Simulation summary

Task: estimate the DFT-r2SCAN result for KYbP2O7·2H2O in P21/c.
Answer: ytterbium site moment 0.96 μB

Task: estimate the DFT-r2SCAN result for Al3CoGe2Zr3 in P-62m.
Answer: ρλ product along the least favorable axis 24.2 ×10⁻¹⁶ Ω m² and spin polarization of the current -28 %

Q: What does r²SCAN+rVV10 give for RbCu2TaTe4 in Ama2?
A: The calculated smallest direct band-gap energy Eg,dir is 1.37 eV and the calculated band gap including spin-orbit coupling is 1.29 eV.

Q: What does DFT-r2SCAN give for Cu5Zn3 in P4/mmm?
A: The real part of the relative permittivity at 633 nm is -17 and the imaginary dielectric function ε2(633 nm) is 1.7.

Q: What does r²SCAN+rVV10 give for C16H26Cl2CoN2O2 in P-1?
A: The electron density-of-states effective mass is 10 m₀, the effective density of states at the conduction band edge at 300 K is 8.2e+20 cm^-3, the E(next same-spin CB) − E(lowest CB) is 1.13 eV, the energy of the opposite-spin conduction band minimum above the CBM is 1.64 eV, the effective mass (holes) is 6.2 m₀ and the hole DOS effective mass is 3.4 m₀.

Task: estimate the r²SCAN+rVV10 shifted to the HSE06 gap result for Na2Rb2SSe in P4mm.
Answer: photon energy at which the direct absorption coefficient reaches 1 μm⁻¹ 3.26 eV, calculated onset–gap separation (E_onset − E_gap) 0.09 eV, photon energy at which the direct absorption coefficient reaches 10 μm⁻¹ 4.23 eV, direct absorption coefficient at 589 nm 0.00 per μm and η_max of an ideal 0.5 μm thick solar cell (direct transitions only) 2.4 %

Task: estimate the DFT-r2SCAN result for Ca2GaZn in Amm2.
Answer: average atomic basin volume of calcium from Bader analysis 16.4 Å³, average atomic basin volume of zinc from Bader analysis 33.7 Å³ and average atomic basin volume of gallium from Bader analysis 36.5 Å³

Q: What does DFT-r2SCAN give for V2AuN in R-3m?
A: The D(EF) is 0.42 per eV per atom.